DFT results

formula; symmetry; system; method; result
ScAl5N6; P-4m2, #115; (110)-plane biaxial strain: +0.8%; MS1; "E_strained − E_unstrained 0.957 meV per atom; average in-plane normal stress (+ tensile, − compressive) 1.942 GPa"
2H delafossite AgAlO2; -; uniaxial ε_[0001] = +3%, ε_⊥ = 0; PBEsol+D3(BJ); "E_strained − E_unstrained 14.64 meV per atom; uniaxial stress σ (positive in tension) 14.02 GPa"
MgSc2Pd3; P4/mmm, #123; +1.2% uniaxial deformation along [110]; HSE; "E_strained − E_unstrained 1.319 meV per atom; uniaxial stress σ (positive in tension) 1.614 GPa"
SiGe9; I-4m2, #119; uniaxial ε_[110] = +1.6%, ε_⊥ = 0; PET-OMAD-S (machine-learned potential); "E_strained − E_unstrained 1.912 meV per atom; uniaxial stress σ (positive in tension) 1.687 GPa"